FeCo2NiB2 [Cm], -1% biaxial strain in the (001) plane
functional: PET-OMat-S (machine-learned potential)
energy relative to the unstrained cell: 2.356 meV/atom
mean in-plane stress, positive in tension: -4.351 GPa

ordered In<sub>0.75</sub>Ga<sub>0.25</sub>Te [I422], (110) biaxial strain, ε = -1.5%
functional: GGA-PBEsol
energy relative to the unstrained cell: 3.125 meV/atom
mean in-plane stress, positive in tension: -1.145 GPa

Ge<sub>2</sub>SiN<sub>4</sub> [I-42d], [100] axis strained uniaxially by +3%
functional: GGA-PBE
energy relative to the unstrained cell: 5.580 meV/atom
uniaxial stress, positive in tension: 5.609 GPa

cubic perovskite TiSrO<sub>3</sub>, [111] axis strained uniaxially by +1.5%
functional: GGA-PBEsol
energy relative to the unstrained cell: 2.156 meV/atom
uniaxial stress, positive in tension: 4.107 GPa

Mo<sub>5</sub>HfCN<sub>5</sub> [P3m1], (0001) biaxial strain, ε = -1.5%
functional: PET-MAD-S 1.6 (machine-learned potential)
energy relative to the unstrained cell: 6.851 meV/atom
mean in-plane stress, positive in tension: -7.220 GPa

hexagonal LiI, (0001) biaxial strain, ε<sub>∥</sub> = +2.4%, ε<sub>⊥</sub> = 0
functional: PET-OMat-S (machine-learned potential)
energy relative to the unstrained cell: 3.821 meV/atom
mean in-plane stress, positive in tension: 0.728 GPa

ordered In<sub>0.5</sub>Al<sub>0.5</sub>P [P-4m2], (001) biaxial strain, ε<sub>∥</sub> = +1.6%, ε<sub>⊥</sub> = 0
functional: PET-MAD-S 1.6 (machine-learned potential)
energy relative to the unstrained cell: 5.680 meV/atom
mean in-plane stress, positive in tension: 2.401 GPa

NaFeO2 [C2/m], +1% biaxial strain in the (100) plane
functional: SevenNet-0+D3(BJ) (machine-learned potential)
energy relative to the unstrained cell: 1.366 meV/atom
mean in-plane stress, positive in tension: 2.013 GPa